DFT results

* MgHgTe2 (P-4m2): r²SCAN+rVV10 electron band mass 0.11 m_0
* C10H12Cl4CoN2 (P-1): r²SCAN+rVV10 electron band mass 14.00 m_0
* Pb3IrO7 (Cmcm): DFT (r2SCAN) electron band mass 1.10 m_0
* SrZrTeO6 (P312): DFT (r2SCAN) electron band mass 0.61 m_0
* TbTmH2Br4 (P-6m2): r²SCAN+rVV10 electron band mass 1.40 m_0
* Fr2NaMoBr6 (Fm-3m): r²SCAN+U+rVV10 electron band mass 0.84 m_0
* Li7(NH)3(NH2) (Pna21): DFT (r2SCAN) electron band mass 0.56 m_0
* Tl3Ca2UTe6 (C2/m): r²SCAN+rVV10 electron band mass 3.70 m_0
* C8H7ClO3 (P21): r²SCAN+rVV10 electron band mass 23.00 m_0
* AcH2Br (P-3m1): r²SCAN+rVV10 electron band mass 1.20 m_0
* Eu2GdUO6 (Fm-3m): r²SCAN+U electron band mass 0.44 m_0
* La2Cu2O5 (C2/m): DFT (r2SCAN) electron band mass 6.10 m_0
* Be4(P2S6)3 (C2/m): r²SCAN+rVV10 electron band mass 1.40 m_0
* CeAl4C4 (I4/m): DFT (r2SCAN) electron band mass 4.10 m_0
* K2(NO2)(NO3) (P1): DFT (r2SCAN) electron band mass 7.10 m_0
* Ti2RhIrAs2 (Pm): DFT (r2SCAN) electron band mass 0.68 m_0
* Li5BrO6 (C2/m): DFT (r2SCAN) electron band mass 0.94 m_0
* Zn4AsNCl2 (I-4): DFT (r2SCAN) electron band mass 0.21 m_0
* Rb2MgCdBi2 (P-4m2): r²SCAN+rVV10 electron band mass 0.08 m_0
* Mg2MnTaO6 (P1): r²SCAN+U electron band mass 1.40 m_0
* CaSiO3 (calcium metasilicate) (C2/m): DFT (r2SCAN) electron band mass 0.50 m_0
* CsRbNa2Cl4 (P2/m): r²SCAN+rVV10 electron band mass 0.44 m_0
* MnF3 (manganese(III) fluoride) (P-1): r²SCAN+U electron band mass 1.30 m_0
* andalusite-type Al2GeO5: DFT (r2SCAN) electron band mass 0.43 m_0